First-principles data

Crystal  System  Method  Remark  Minimum bond distance r_min(O–Ru) [Å]  Longest O-Ru bond distance [Å]  O–Ru(ads) bond length [Å]
Ru(0001) surface with a 1/4 ML p(2×2) oxygen adlayer in hcp hollow sites  surface O atom (bonded to 3 Ru, and to Ru of the adsorbate; 0.2 Å above the adsorbate-free surface's top heavy atom) beside the adsorbed product of the step RuCp2 → Ru(C5H5)* + C5H5*, coverage 0.99 per nm²  r2SCAN+rVV10  the product may have lower forms  2.04  2.07  1.98